First-principles data

Q: What does HSE06 give for Sr3Ta2TiO9 (P-3m1)?
A: The theoretical E$_g$ is 0.00 eV.

Task: estimate the MS-PBEl result for K$_2$ZnSnSe$_4$ (I-42m, No. 121) (remark: doubtful).
Answer: electron band mass 0.33 m0

Q: What does r2SCAN+D3(BJ) give for C$_4$N$_5$Se$_3$ (P-1, No. 2) ((001)-plane biaxial strain: -2%)?
A: The elastic strain energy is 2.058 meV/atom and the avg. in-plane stress (+ = tension) is -1.251 GPa.

Q: What does PBEsol give for DyCuPb (F-43m, No. 216) (remark: doubtful; without LO-TO splitting)?
A: The highest phonon wavenumber at q = 0 (without LO–TO splitting) is 150 1/cm.

Task: estimate the r2SCAN result for Ca$_3$PtPd$_8$ (R-3m, No. 166).
Answer: electronic density of states near the Fermi level (within about 0.4 eV) 0.571 states/eV per atom, Voigt–Reuss–Hill shear modulus 44.44 GPa, Young's modulus (Voigt–Reuss–Hill average) 118.9 GPa, elastic stiffness constant C$_{11}$ 183.6 GPa, elastic stiffness constant C$_{12}$ 91.85 GPa and elastic stiffness constant C$_{13}$ 84.20 GPa

Task: estimate the r2SCAN+D4 result for C$_2$N$_2$S$_2$Se (Pnma, No. 62) (pressure: 0.5 GPa).
Answer: electron band mass 0.76 m0

Q: What does LDA give for SiSn (I-4m2, No. 119)?
A: The enthalpy of formation is 0.36 eV/atom.

Q: What does PBEsol give for HfSc2Zn3 (P4/mmm)?
A: The theoretical E$_g$ is 0.00 eV.